First-principles data

At the PBEsol with a finer k-mesh on r2SCAN+rVV10 geometries level, a shorted FeCAP made of (001)-oriented Pca21 Hf0.5Zr0.5O2 and (111)-oriented, tantalum-terminated TaN electrodes (8 cation planes thick, ordered alloy, rock-salt TaN strained to fit the film, abrupt single-domain model, polarization counted from cubic fluorite, with 1 O removed for each outermost cation at its top interface, polarized toward the top interface) (remark: not checked against measurements; an electrode reconstructed; an electrode reconstructed in the reference capacitor; includes any change in the interface's reconstruction) shows a reduction energy of the stoichiometric interface (relative to O2 at 0 K, uncorrected) of 4.86 eV per O removed.